compound; case; theory; remark; reverse barrier from the adsorbed products [eV]
α-cristobalite SiO₂(101) surface with 4.9 single silanol groups/nm²; "reaction Ge-O-H* + SiH3(NiPr2) → Ge-O-SiH3* + HNiPr2 (next cycle's ligand exchange; following O-H* + GeCl4 → O-GeCl3* + HCl and then O-GeCl3* + H2O → O-GeCl2(OH)* + HCl and then O-GeCl2(OH)* + H2O → O-GeCl(OH)2* + HCl and then O-GeCl(OH)2* + H2O → O-Ge(OH)3* + HCl; the grafted Ge is bonded to one O of the surface), simulation cell of area 1.63 nm²"; HSE06-D3(BJ)//r2SCAN+rVV10; "r2SCAN+rVV10 missed its lab check on barriers; a higher saddle may lie on the way; the saddle covers only a later part of the step; the saddle covers only part of the step"; 0.54
hydroxylated monoclinic HfO₂(-111) with 2.3 terminal and 2.3 bridging OH/nm²; "reaction O-SiH2(NHtBu)* + H2O → O-SiH2(OH)* + tBuNH2 (co-reactant's ligand exchange; following O-H* + SiH2(NHtBu)2 → O-SiH2(NHtBu)* + tBuNH2; the grafted Si is bonded to two O of the surface), surface supercell of 1.31 nm²"; ωB97M-V//r2SCAN+rVV10; "r2SCAN+rVV10 missed its lab check on barriers; a higher saddle may lie on the way; other bonds change too; the barrier may be largely the molecule's release from another site"; 1.84
amorphous Si3N4 with 4.3 NH2 and 4.3 NH per nm²; etch step (*N)2(*NH)SiF + HF(g) + NH3(g) → (*N)2SiF2 + *NH2 + NH3(g) (HF breaking the Si-N back bond (to *NH), with NH3 as the proton's relay), at the Si that starts bonded to F at 1.61, N at 1.70, N at 1.78 and N at 1.82 Å, whose 1.70 Å bond breaks, 1.16 nm² cell; r2SCAN+rVV10; "this method missed its lab check on barriers; a barrierless path may exist; a higher saddle may lie on the way; its edge-sharing tetrahedra may be unusually reactive; one patch of a glass that a learned potential made; one site of one small amorphous model; other bonds change too; the saddle covers only a later part of the step; the saddle covers only part of the step; the saddle may be that of another motion; the surface is metastable, as it has a lower form"; 0.05